r²SCAN + Kubo-Greenwood on PBEsol geometries gives randomly placed Sb atoms on Ir sites in cubic Ir [Fm$\bar{3}$m, cubic] (defect-to-lattice-site ratio 12.0:100, frozen ions, orientationally averaged) a residual resistivity ρ$_{0}$ of 60.2 uOhm cm and a residual resistivity per unit defect concentration of 5.0 μΩ cm per % of sites.
HSE06 on r²SCAN geometries predicts that a Zn atom (bonded to 4 O; 3.64 Å from the defect) at interstitial H (charge -1; as H on metal; nearest metals In at 1.9 Å, In at 2.0 Å, Zn at 2.5 Å, In at 3.0 Å and In at 3.6 Å) in amorphous In-Ga-Zn-O (In:Ga:Zn = 10:1:1) (remark: such values missed their lab check; a learned potential made the glass; usually not the lowest form at this charge) has an electric quadrupole interaction constant C_Q(⁶⁷Zn) of 22.1 MHz.
r²SCAN-D4//ωB97X-D3(BJ) predicts that an intermediate of the gas-phase ligand exchange Ru(CH3)Cp(CO)2 + Al(CH3)3 → Ru(CH3)2(CO)2 + Al(CH3)2Cp (singlet, with both the old and the new bonds) (remark: not checked against measurements) has a ΔH(298 K) relative to separated reactants of 32.3 kJ/mol.
one-shot HSE06 on r²SCAN+rVV10 orbitals and geometries gives a polar o-phase (Pca21) Hf$_{0.5}$Zr$_{0.5}$O$_{2}$ (001) film with 6 layers of metal ions and vacuum on both sides (polarization parallel to c, Hf and Zr on alternate planes, 1×2 cell, 2 × (OH⁻ added at the polarization's positive face, H⁺ added at its negative face), 1 Ba substituting Hf and 1 O vacancy per 53 Å² cell, dopants in the outermost cation layer at the polarization's positive face) (remark: the same calculation in r2SCAN+rVV10 missed its lab check; includes a lasting rearrangement of the host; includes a rearrangement of a face with the dopants in the middle) a segregation energy of barium relative to its mid-film position, negative means favorable of -2.153 eV per Ba.
RPBE gives N at the Ta-terminated Cu(111)/B1-TaN(111) coincidence interface (A = 0.72 nm² per solute, coincidence lattice of 13:9 surface meshes, azimuthal rotation 13.9°, TaN strained by -2.3% and -2.3%) (remark: the same calculation in r2SCAN missed its lab check; an idealized interface, with no sites tried inside the TaN; the partner has distorted; the conductor would break within itself first) an effect of solute on work of separation, per solute atom, Rice-Wang (positive = cohesion-enhancing, negative = embrittling), TaN-side fracture surface carrying the solute of -2.10 eV.
ωB97M-V/C-PCM//B3LYP-D4 predicts that the aqueous cleavage of the Si-O bond of Si(OH)3-OB(OH)3⁻ (a cluster model of borosilicate glass) by HF with H3PO4 (extra explicit H2O: 3, etchant: 1 mol/L, preassociated, mechanism: associative) (remark: this method missed its lab check) has an effective activation Gibbs energy at 25 °C (maximum rise above the lowest preceding minimum, reactants included) of 57.8 kJ/mol and a log10 of the Eyring rate constant per bond (s⁻¹) at 25 °C and 1 M preassociated etchant of 2.7.
r²SCAN+rVV10 predicts that a single In atom on free-standing graphene with a four-atom hole made by removing one C and the three atoms bonded to it, whose 6 rim atoms each carry one H (at the saddle point for penetration through the sheet) has a nearest-neighbor In–H distance of 2.36 Å.
rev-vdW-DF2 gives Ru(acac)3 adsorbed on Ru(10-15) precovered with 5.9 CO per nm² (1.69 nm² cell, acac: acetylacetonate) a longest C-O bond length in the adsorbate of 1.39 Å and a d(C–H) in the adsorbate of 1.25 Å.
r²SCAN predicts that the 13 non-hydroxyl O atoms (those within 4 Å of the defect) at interstitial H (charge +1; as a hydroxyl; nearest metals Ga at 2.4 Å, Zn at 2.5 Å, In at 2.9 Å, Zn at 3.0 Å and Ga at 3.3 Å) in amorphous InGaZnO$_{4}$ quenched at 3 K/ps (remark: not checked against measurements; a learned potential made the glass; without the cell's charged background, about 0.2 eV higher per unit of positive charge) has a mean initial-state ΔE$_{B}$(O 1s) relative to the same atoms with no defect of 0.03 eV.
PBEsol predicts that the band of the symmetric N-H stretch of hydrogen-bonded NH2 bonded to Si (one mode per cell) at the reacting site after the step N-H* + Si(nPr)(OMe)3 → N-Si(nPr)(OMe)2* + MeOH on β-phase Si$_{3}$N$_{4}$ (0001) surface with areal densities of 6.0 NH$_{2}$/nm² and 6.0 NH/nm² (1.5 nm² surface cell) (remark: not checked against measurements; the product may have lower forms; rough, from few k-points) has an absolute IR intensity A per cell (E ∥ surface, both directions summed) of 2.2 km/mol.
r²SCAN predicts that a Zn atom (bonded to 4 O; 3.78 Å from the defect) at an O vacancy (charge 0; the missing O was bonded to 3 In and 2 Zn; nearest metals Zn at 1.6 Å, In at 1.9 Å, In at 2.4 Å, Zn at 2.4 Å and In at 2.7 Å) in amorphous In-Zn oxide (In:Zn = 1:2) (remark: such values missed their lab check; a learned potential made the glass; includes a lasting rearrangement of the glass) has an electric quadrupole interaction constant C_Q(⁶⁷Zn) of -13.7 MHz and a η (EFG) of 0.41.
RPBE//rev-vdW-DF2 gives Al(N(CH$_{3}$)$_{2}$) on the Al/Ru-terminated RuAl(110) surface (remark: the same calculation in rev-vdW-DF2 missed its lab check) an E$_{form}$ using solid Al and CH$_{4}$, NH$_{3}$ and H$_{2}$ gases as references of 0.86 eV.
RPBE + harmonic transition-state theory on rescaled rev-vdW-DF2 geometries and vibrations predicts that O migration (inward) at ScSi(010) (Sc termination) (axes c < a < b, the most weakly bound atom of an adsorbed layer of 5.2 O atoms/nm² (3 per cell), with the others left on the surface, from its most stable site up to 2.15 Å deep to that 2.15 to 4.3 Å deep) (remark: not checked against measurements; rough, as the saddle is mainly a motion of other atoms; the saddle leads to a state with a displaced host atom) has a log₁₀(k/s⁻¹) at 200 °C of 5.1, a log₁₀(k/s⁻¹) at 300 °C of 6.5 and a log₁₀(k/s⁻¹) at 400 °C of 7.6.
LAK with a full core hole on r²SCAN geometries predicts that an O atom (neighbours Ga at 1.90 Å (which has 4 O), Ga at 1.94 Å (4 O), Zn at 2.00 Å (4 O); 1.95 Å from the defect) at an O vacancy (charge +2; the missing O was bonded to 2 Ga and 1 Zn; nearest metals Zn at 1.8 Å, Ga at 2.1 Å, Ga at 2.6 Å, Zn at 3.0 Å and Ga at 3.3 Å) in Ga-Zn-O in the amorphous phase (Ga:Zn at. ratio 2:1) (1 eV smearing, energy calibration from the experimental ZnO peak position) (remark: such values missed their lab check; a learned potential made the glass) has an oxygen K-edge photoabsorption onset (defined by σ reaching 0.25 Mb) of 532.39 eV, a centre of gravity of the oxygen K-edge X-ray absorption spectrum over 528–548 eV of 538.41 eV, a photon energy of the 1st of 2 absorption maxima at the oxygen K edge of 533.8 eV and a position of the 2nd of 2 oxygen K-edge absorption peaks of 542.7 eV.
r²SCAN predicts that hexagonal ZnO [P6$_{3}$mc, hexagonal] (hexagonal wurtzite, stretched by the same strain along both axes in (0001), thickness unconstrained) has an in-plane normal stress in the [2$\bar{1}$$\bar{1}$0] direction at the highest stress (tensile positive, compressive negative) of 10.2 GPa, an in-plane normal stress perpendicular to [2$\bar{1}$$\bar{1}$0] at maximum stress (tension positive) of 10.2 GPa, a minimum Zn–O distance at maximum stress among atoms that are neighbors in the unstrained crystal of 2.02 Å and a max. Zn-O interatomic distance at max. stress (zero-strain neighbor list) of 2.02 Å.
LDA on r²SCAN+rVV10 geometries gives a shorted capacitor of polar (Pca21) HfO2 (001) between Mo-ended MoN(0001) electrodes (8 cation planes thick, NiAs-type MoN strained to fit the film, abrupt single-domain model, polarization counted from cubic fluorite) (remark: not checked against measurements; the electrode is strained by up to 5.7%) an internal electric field along the film normal (positive along the polarization) of 3.5 MV/cm.